{"compound": "Fe2Pt4Pd3", "space_group": "C2/m", "method": "EAM (force field)", "remark": "without LO-TO splitting", "maximum zone-center phonon frequency (no LO-TO splitting) [cm^-1]": 213}
{"compound": "HgSn3SbAs", "space_group": "P21/m", "system": "(100) surface, 8.7 Å film", "method": "PBEsol", "surface energy per unit area [J m⁻²]": 0.36}
{"compound": "WMo2SnS8", "space_group": "Pm", "system": "two-dimensional (2D) nanosheet, 2 layers", "method": "mBEEF", "remark": "doubtful: so small a gap may close between the k-points", "calculated band gap Eg [eV]": 0.03}
{"compound": "Fe4Co", "space_group": "P-3m1", "system": "(10-10) facet, 4.2 Å film", "method": "PBEsol", "remark": "doubtful", "N(E) within ~0.2 eV of EF [states/eV per atom]": 1.389, "spin polarisation in the vicinity of the Fermi level [%]": -8.43, "largest on-site spin moment [μ_B]": 2.767}
{"compound": "LaAgGa2Al", "space_group": "I-4m2", "method": "r2SCAN", "mean atomic volume [Å³ per atom]": 20.4}
{"compound": "Mo2CrRuN4", "space_group": "P3m1", "system": "(11-20) facet, 7.0 Å film", "method": "r2SCAN", "work function Φ [eV]": 4.40}
{"compound": "ScZr8", "space_group": "P6/mmm", "system": "(10-10) facet, 7.4 Å film", "method": "HSE12", "N(E) within ~0.2 eV of EF [states/eV per atom]": 1.042}
{"compound": "YCo4Sn6", "space_group": "I-42m", "method": "r2SCAN", "remark": "without LO-TO splitting", "maximum zone-center phonon frequency (no LO-TO splitting) [cm^-1]": 264}